formula & space group & system & method & remark & result \\
\hline
Ga₂Te₅ & #36 & - & rev-vdW-DF2 & doubtful: two programs disagree under rev-vdW-DF2 & electron effective mass m* 0.21 m₀ \\
Ru₂IrSi₃ (110) & #123 & 4.2 Å thin film & HSEsol & - & computed band gap 0.00 eV \\
Ti₂MoAl₃ & - & (100) slab, ca. 8 Å thick, in the ordered crystal's own setting, outermost Al sites occupied by Ge & DFT (LDA) & - & E_vac − E_F 3.86 eV \\
MgRuGa (100) & #38 & 10.5 Å thin film & DFT-HSE06 & - & E_vac − E_F 4.24 eV \\